Computed values

Task: estimate the PET-OMat-S (machine-learned potential) result for elpasolite Cl<sub>6</sub>Cs<sub>2</sub>NaYb (-1.2% (001) biaxial strain).
Answer: V/N 31.2 A^3/atom